DFT results

According to LC-ωPBE, an unsaturated bond on a C atom bonded to three Si atoms, close to the interface of SiO₂ on the polar faces of 4H-SiC, model 4 (0.8 Å into the 4H-SiC from interface 2, the C face, (000-1), of 4H-SiC against SiO2, total charge 0, reaction: C• + H2 → C-H + H) (remark: one path at one site in one model; the products have a lower arrangement; the same calculation in HSE06 missed its lab check) has an E_FS − E(DB⁰) − E(H₂, gas) of 0.51 eV.
According to r2SCAN+rVV10, a Si dangling bond (backed by three Si, a centre of the Pb family) near the interface of SiO2 on Si0.75Ge0.25(110) strained to Si (0.9 Å into the Si0.75Ge0.25 from interface 1, total charge 0, reaction: Si• + H2 → Si-H + H) (remark: one path at one site in one model; the released atom ends up bonded, not free; the products have a lower arrangement; the same calculation in HSE06 missed its lab check) has an E_FS − E(DB⁰) − E(H₂, gas) of 0.31 eV.
According to r2SCAN+rVV10, a near-interface N dangling bond back-bonded to two Si for Si₃N₄ on polar GaN faces (1.8 Å into the amorphous Si3N4 from interface 2, the N face, (000-1), of GaN against Si3N4, total charge 0, reaction: among the atoms of N• + H2, a step that breaks N-H and N-H and forms N-H) (remark: one path at one site in one model; the products have a lower arrangement; not checked against measurements) has an E_FS − E(DB⁰) − E(H₂, gas) of -0.12 eV.
According to DFT-HSE06, a N3≡Ga• dangling bond near the SiO₂/GaN(1-100) interface (0.7 Å into the GaN from interface 1, total charge 0, reaction: Ga• + H2 → Ga-H + H) (remark: one path at one site in one model; the end was held apart, and is no minimum; not checked against measurements) has an E_FS − E(DB⁰) − E(H₂, gas) of 1.43 eV.
At the HISS level, a near-interface N dangling bond back-bonded to two Si for Si₃N₄ on polar Al₀.₂₅Ga₀.₇₅N faces (5.5 Å into the amorphous Si3N4 from interface 1, the metal face, (0001), of Al0.25Ga0.75N against Si3N4, total charge 0, reaction: N• + H2 → N-H + H) (remark: one path at one site in one model; an end point may not be fully relaxed; the path dips below its end; not checked against measurements) shows an E_FS − E(DB⁰) − E(H₂, gas) of 0.02 eV.
At the LC-ωPBE level, a Ge dangling bond (backed by three O) near the interface of nitrided GeO2 on Ge(001) (5.1 Å into the amorphous GeO2 from interface 1, total charge 0, reaction: Ge• + H2 → Ge-H + H) (remark: one path at one site in one model; the end was held apart, and is no minimum; not checked against measurements) shows an E_FS − E(DB⁰) − E(H₂, gas) of 0.94 eV.
At the r2SCAN+rVV10 level, a near-interface Si dangling bond backed by three O, SiO₂ on Si(001) (3.1 Å into the amorphous SiO2 from interface 1, total charge 0, reaction: Si• + H2 → Si-H + H) (remark: one path at one site in one model; an end point may not be fully relaxed; the products have a lower arrangement; the same calculation in HSE06 missed its lab check) shows an E_FS − E(DB⁰) − E(H₂, gas) of 0.22 eV.
According to HISS, a Si dangling bond (backed by three Si) near the interface of HfO2/SiO2 on Si(001) (model 2) (0.6 Å into the Si from interface 1, the upper (001) face of Si against SiO2, total charge 0, reaction: Si• + H2 → Si-H + H) (remark: one path at one site in one model; the products have a lower arrangement; the same calculation in HSE06 missed its lab check) has an E_FS − E(DB⁰) − E(H₂, gas) of 1.02 eV.